Crystal; Space group; System; Method; Remark; Result
otherwise H-saturated Si(001)(2×1); -; "reaction SiH3CH3(g) → SiH3* + CH3* (dissociative adsorption; SiH3 goes to the Ge atom and CH3 to the Si atom) at the two atoms of one dimer (bare Si and bare Ge), 2.36 nm² supercell"; rev-vdW-DF2//r2SCAN+rVV10; r2SCAN+rVV10 missed its lab check on barriers; "Ea (relative to the adsorbed state) 1.36 eV; apparent activation energy (TS relative to the separated reactants) 0.84 eV; backward reaction barrier 2.77 eV; Ea,overall (largest energy increase from any state to a later one) 1.36 eV"
V_O with added F near the a-HfO2/a-InGa3Zn2O8 interface; -; at a depth of 0.7 Å in amorphous InGa3Zn2O8 from interface 2; r2SCAN; "one site in one model; a lower structure may be missing; not checked against measurements"; "E_bind (> 0 if bound) relative to interstitial F 5.4 Å into amorphous InGa3Zn2O8, EF at VBM (a-InGa3Zn2O8) 0.34 eV; F binding energy relative to interstitial F 5.4 Å into a-InGa3Zn2O8, positive if bound, EF at midgap of a-InGa3Zn2O8 1.78 eV; Eb (positive if bound) vs. interstitial F 5.4 Å into amorphous InGa3Zn2O8, EF at the conduction band minimum of amorphous InGa3Zn2O8 1.78 eV"
gas-phase dissociation SeMe(SiH3)⁻ (in loosely held pieces) → SeMe⁻ + SiH3; -; -; ωB97M-V//ωB97X-D3(BJ); not checked against measurements; energy of dissociation at 0 K 1.49 eV
a-InGaZnO4 (cooling rate 3 K/ps); -; "O atom (bonded to 1 Ga and 2 Zn; 2.95 Å from the defect) at an O vacancy holding one H (charge +1; as H on metal; the missing O was bonded to 3 In; nearest metals In at 2.1 Å, In at 2.1 Å, In at 2.2 Å, Zn at 2.9 Å and Ga at 3.4 Å)"; r2SCAN; "such values missed their lab check; a learned potential made the glass"; "electric quadrupole coupling constant C_Q of the O-17 nucleus 4.81 MHz; asymmetry ηQ of the quadrupole coupling tensor 0.28"
amorphous indium gallium zinc oxide with an atomic ratio of In:Ga:Zn = 3:1:2; -; "Zn atom (bonded to 5 O; 2.47 Å from the defect) at an O vacancy holding two H (charge 0; as two H on metals; the missing O was bonded to 2 In and 1 Ga; nearest metals In at 1.8 Å, Ga at 2.1 Å, In at 2.4 Å, Ga at 3.1 Å and Zn at 3.4 Å)"; HSE06 on r2SCAN geometries; "such values missed their lab check; a learned potential made the glass; includes a lasting rearrangement of the glass"; zinc-67 quadrupolar coupling C_Q -31.0 MHz
Si(nPr)Cl3 adsorbed on Mo(110), with half a layer of O in threefold hollows (2×1); -; coverage 0.89 per nm², reacted: split into SiC3H7Cl2 (on O) and Cl (on Mo), 1 Si-Cl bond opened; vdW-DF2; "not checked against measurements; other products may be lower"; adsorption energy of the reacted state relative to the gas-phase molecule (negative if exothermic) -1.63 eV
gas-phase oxidative addition of CH4 to Ni(CO)3 to form NiH(CH3)(CO)3; -; -; ωB97X-D3(BJ); -; "Hirshfeld stockholder charge of the first reactant's nickel atom -0.04 e; R_C–H (reacting bond in reactant 2) 1.10 Å; Mayer bond order (MBO) of the reactive C–H bond in the second reactant 1.00; net atomic charge of C in the second reactant from Hirshfeld analysis -0.17 e"
regular In–O bond near the interface between amorphous InGaZn4O7 and amorphous HfO2 on top of it; -; 0.7 Å into the amorphous InGaZn4O7 from interface 2, total charge 0, reaction: among the atoms of In-O + HF, a step that breaks Ga-F, Zn-O, Zn-O, Zn-O, O-Hf, Hf-O, Hf-O and O-H and forms Zn-F, Zn-O, Zn-O, O-Hf, O-Hf, Hf-O, Hf-O and O-H; HISS; "one path at one site in one model; an end point may not be fully relaxed; may include a change elsewhere in the stack; not checked against measurements"; total-energy change from initial to final state 0.09 eV
gas-phase dissociative ionization e⁻ + BMe2(OMe) → BMe2 + OCH3⁺ (rearranged) + 2 e⁻; -; -; CCSD(T)//ωB97X-D3(BJ); not checked against measurements; Eth (thermochemical, 0 K) 13.04 eV
a-Si3N4 with 4.3 NH2/nm² and 4.3 NH/nm²; -; "reaction [CH3O3S]* + Ru(tmm)(CO)3 → [CH3O3S]Ru(tmm)(CO)2* + CO (Ru(tmm)(CO)3 = tricarbonyl(trimethylenemethane)ruthenium) at a full inhibitor layer of methanesulfonic acid (bound by MeSO3H + NH2* → CH3SO3* + NH3; 3.4 per nm²), supercell area 1.16 nm², p_gas = 10 Pa"; transition-state theory on optB88-vdW//r2SCAN+rVV10; "not checked against measurements; its edge-sharing tetrahedra may be unusually reactive; one patch of a glass that a learned potential made; the slab has a lower form; with estimated vibrations"; "activation energy from the local Arrhenius slope for gaseous product desorption at 250 °C 0.15 eV; log10 k in s⁻¹ for the product desorption step at 250 °C 12.1"
the second transition state in the aqueous cleavage of the Si-H bond of Si(GeH3)2F-H (a cluster model of SiGe) by F⁻; -; "3 further explicit waters, etchant at 1 mol/L, associative path; at this point: Si-H breaks and H transfer"; ωB97M-V/SMD//B3LYP-D4; -; "WBI of the Si–H bond to the leaving group 0.17; IAO atomic charge at the Si centre 1.15 e; IAO-derived partial atomic charge on the H being displaced -0.26 e"
Ge3≡Ge• dangling bond near the Al2O3/Ge(001) interface; -; 0.3 Å into the Ge from interface 1, the upper (001) face of Ge against Al2O3, Fermi level at the VBM of Ge, against H2 molecules; r2SCAN; "one site in one model; includes a wider rearrangement of the stack; not checked against measurements"; formation energy relative to the H-passivated site (q = +1) -0.74 eV
4H-SiC; #186; C_i-C_Si, 4H polytype, charge +1, Cs symmetry, local vibrational mode: the 2nd highest of 7; r2SCAN; -; "harmonic wavenumber 1114 1/cm; harmonic vibrational frequency with carbon-13 substituted for both of the defect's carbon-12 atoms 1090 1/cm"
clean (001) surface of silicon with 2×1 periodicity; -; reaction Si3H8(g) → Si3H7* + H* (dissociative adsorption) at the two atoms of one dimer (bare Si and bare Si), 2.36 nm² supercell; r2SCAN+rVV10; -; "ZPE correction to the activation barrier, relative to the adsorbed state 0.00 eV; ΔZPE of the transition state relative to the separated reactants 0.00 eV; ΔZPE_ads before reaction 0.00 eV; ZPE contribution to the overall reaction energy, from the separated reactants to the product 0.04 eV"
SiICH2CHCH2* → SiCH2CHCH2* + I* on the Si-terminated CoSi2(111) surface; -; -; harmonic transition-state theory on rev-vdW-DF2; this method missed its lab check on barriers; "base-10 logarithm of the forward reaction rate constant in s⁻¹ at 200 °C 8.8; base-10 logarithm of the forward reaction rate constant in s⁻¹ at 300 °C 9.6; base-10 logarithm of the forward reaction rate constant in s⁻¹ at 400 °C 10.2; log10(k_rev/s⁻¹) at 300 °C, per site at unit coverages 6.3"
bare TiN(100) versus amorphous Si3N4 with 4.3 NH2 and 4.3 NH per nm²; -; "initial uptake of bis(ethylcyclopentadienyl)ruthenium after the inhibitor butanethiol (100 Pa; a full layer wherever it stays), precursor at 10 Pa"; transition-state theory on optB88-vdW//r2SCAN+rVV10 (no better than guessing on published processes); "r2SCAN+rVV10 missed its lab check on sticking probabilities; first steps on ideal surfaces, not a film's selectivity; one patch of a glass that a learned potential made; the slab has a lower form; this approach missed its lab check on selectivity; uptake on Si3N4 is rough; uptake on TiN(100) is rough"; "orders of magnitude in uptake-rate ratio, TiN(100) over Si3N4, at 150 °C -25.7; orders of magnitude in uptake-rate ratio, TiN(100) over Si3N4, at 250 °C -20.7; orders of magnitude in uptake-rate ratio, TiN(100) over Si3N4, at 350 °C -17.3"
GaP; F-43m; Sb on P's site at the coherent twin boundary on (111), a rotation twin, charge 0, relative to its site in the bulk; HSE06 on r2SCAN geometries (VASP); not checked against measurements; "site energy at 1.2 Å from the fault center toward the cation face (hexagonal stacking) -0.026 eV; E_site (cubic stacking, 2.0 Å from the fault midplane toward the anion face) -0.010 eV"
amorphous indium gallium zinc oxide with an atomic ratio of In:Ga:Zn = 1:3:6; -; "O atom (bonded to 3 Zn; to 4 Zn without the defect; 3.87 Å from the defect) at interstitial H (charge -1; as a hydroxyl; nearest metals Ga at 2.3 Å, Zn at 2.4 Å, Zn at 2.5 Å, Zn at 2.6 Å and Zn at 2.6 Å)"; LAK on r2SCAN geometries; "such values missed their lab check; a learned potential made the glass; metals trap two of the electrons, and in HSE06 such forms are almost never as stable as charge +1; includes a lasting rearrangement of the glass"; electric quadrupole coupling constant C_Q of the O-17 nucleus -1.78 MHz
LiC6; #191; -; RPBE; not checked against measurements; "ballistic conductance per unit area across the (0001) plane 0.260 ×10¹⁵ S/m²; ballistic conductance per unit area across the (10-10) plane 0.713 ×10¹⁵ S/m²; ballistic conductance per unit area across the (11-20) plane 0.703 ×10¹⁵ S/m²; ballistic conductance per unit area across the (10-11) plane 0.540 ×10¹⁵ S/m²; ⟨G/A⟩ in the ballistic limit, averaged over all plane normals 0.584 ×10¹⁵ S/m²"
breakup of surface-bound CHC into adsorbed CH and a C adatom on the (0001) face of ruthenium already carrying 3.9 oxygen atoms per square nanometer; -; supercell area of 1.02 nm²; harmonic transition-state theory on optB88-vdW//rev-vdW-DF2; the same calculation in rev-vdW-DF2 missed its lab check on clean surfaces' barriers; "base-10 logarithm of the forward reaction rate constant in s⁻¹ at 200 °C 0.1; base-10 logarithm of the forward reaction rate constant in s⁻¹ at 300 °C 2.3; base-10 logarithm of the forward reaction rate constant in s⁻¹ at 400 °C 3.9; log10(k_rev/s⁻¹) at 300 °C, per site at unit coverages 4.8"
ferroelectric LiNbO3; R3c; interstitial Mo; r2SCAN with HSE06 band edges; "a lower state may be missing; a further charge may be stable"; q_min (lowest stable charge state) 0.00 e
gas-phase reaction MgClI → MgCl + I; -; -; r2SCAN-D4//PBE0-D3(BJ); not checked against measurements; bond strength as the dissociation enthalpy at T = 298 K 321.0 kJ mol⁻¹
a 4-layer stack of MoSe2 in AbA BcB CbC BaB stacking; -; sites lettered from the bottom, anions in capitals; HSE06-D3(BJ) on r2SCAN+rVV10 geometries; not checked against measurements; "potential step (top vacuum minus bottom vacuum) -94.1 mV; P_2D (out of plane, positive upward) -0.833 pC/m"
gas-phase dissociation MeOCH2CH2OMe → CH3OCHCH2OCH3 + H; -; parent molecule: 1,2-dimethoxyethane; ωB97M-V//ωB97X-D3(BJ); not checked against measurements; 0 K bond dissociation energy 3.97 eV
TiCl4; #14; -; optB88-vdW//rev-vdW-DF2; "not checked against measurements; has imaginary modes"; enthalpy of formation at 298 K from solid Ti and Cl2 gas at 1 bar (harmonic approximation) -1.810 eV atom⁻¹
e + Ru(CO)3(PH3) → PH3 + Ru(CO)3+ + 2e (dissociative ionization, gas phase); -; -; PBE0-D3(BJ)//ωB97X-D3(BJ); not checked against measurements; Eth (thermochemical, 0 K) 9.09 eV
3-layer stack of InSe in AbbA BccB CbbC stacking; -; stacking written from the bottom layer up, anion sites capitalized; rev-vdW-DF2; not checked against measurements; "absolute VBM position (referenced to the vacuum above) -5.719 eV; CBM energy referenced to the top-surface vacuum level -4.986 eV"
gas-phase dissociative electron attachment e⁻ + Al(tBu) → Al⁻ + tBu; -; -; B2GP-PLYP-D3(BJ)//ωB97X-D3(BJ); not checked against measurements; Eth (thermochemical, 0 K) 2.13 eV
2H-AlN; -; point defect Al_i, minimum-energy configuration at every charge state; r2SCAN; not checked against measurements; "Ω_rel at q = 0 19.7 Å3; strain derivative of the formation energy in charge state 0 under tensile biaxial strain in the (001) plane -76 meV/%; strain sensitivity of the defect formation energy under [100] uniaxial tensile stress, signed minimum over orientations (q = 0) -63 meV/%; maximum ∂E_form/∂ε over orientations, uniaxial tension along [100] with lateral relaxation, charge state 0 -9 meV/%"
interstitial F in the Rh(111) subsurface; -; most stable subsurface site at depths of 2.15 to 4.3 Å, 1.8 F per nm²; rev-vdW-DF2; metastable, as a structure with a displaced host atom lies lower; "Δr_max (host atoms) 0.71 Å; elastic strain energy stored in the host lattice 2.67 eV"
gas-phase ligand exchange Pt(CH3)2(cod) + AlH3 → PtH(CH3)(cod) + AlH2(CH3); -; cod: 1,5-cyclooctadiene; PW6B95-D3(BJ)//ωB97X-D3(BJ); "not checked against measurements; one step's saddle wasn't found in DFT"; 298 K enthalpy of the transition structure for elementary step 1 of 2 on the singlet PES relative to infinitely separated reactants -60.8 kJ mol⁻¹
W(110) (clean surface); -; "reaction MoCl5 → MoCl5* (between the inhibitors) at a full inhibitor layer of butylamine (bound by BuNH2 → C4H10N* + ½ H2; 6.1 per nm²), less one molecule per cell,, supercell area 1.48 nm², p_gas = 10 Pa"; transition-state theory on rev-vdW-DF2//r2SCAN+rVV10; "not checked against measurements; from a constrained structure, not a true saddle; its electronic state is in doubt; the adsorbed precursor is ionized, so this holds only at about one per cell; the top may be a constrained point on the way into the layer; with estimated vibrations"; "log10 of the net rate per site in s⁻¹ at 250 °C, ignoring competing reactions 2.7; log10 of the net rate per site in s⁻¹ at 400 °C, ignoring competing reactions 2.2; log10 of the net rate per site in s⁻¹ at 550 °C, ignoring competing reactions 0.9"